{"formula": "4H-carborundum", "case": "F interstitial defect neighboring a B atom occupying a C lattice site (Fᵢ–B_C), 4H polytype, charge -1, spin 1/2, on the quasi-cubic site of C, about Cs symmetry, nucleus: Si with 3 C at 1.87 to 1.90 Å and 1 B at 1.91 Å, 1.91 Å from the atom with the most spin", "xc": "PBEsol on HSE06 geometries", "remark": "this charge is never the stable one; the isotropic part lacks core polarization", "isotropic ²⁹Si hyperfine coupling a [MHz]": -15.7, "axial ²⁹Si hyperfine coupling b (A∥ = a + 2b) [MHz]": -6.53}
{"formula": "elemental silicon-I", "case": "Bi–vacancy pair (VSi–BiSi), charge -1, spin 1, about C3v symmetry, nucleus: Si with 3 Si at 2.34 to 2.36 Å, with the most spin, mean of 3 alike", "xc": "DD-PBE0 on HSE06 geometries", "remark": "the isotropic part lacks core polarization", "isotropic ²⁹Si hyperfine coupling a [MHz]": -150, "axial ²⁹Si hyperfine coupling b (A∥ = a + 2b) [MHz]": -16.8}